DFT results

- Ba2CPNI2 (space group Cm): PET-OMat-S (machine-learned potential) bulk modulus 21 GPa
- MnFe3 (space group P4/mmm): r²SCAN net spin moment 1.9 μB per atom